tetragonal ZnCuO₂ (space group P4/mmm, No. 123) was studied in RPA@r2SCAN (remark: doubtful: it includes the strain energy of another functional's geometry), where its energy of mixing from ZnO and CuO in the Fm-3m structure equals 16.41 meV/atom.